Q: What does DFT (PBEsol) give for BeCd₃S₂Se₂ (space group Cmm2)?
A: The lowest zone-center optical phonon frequency (negative if imaginary) is 47.91 cm^-1.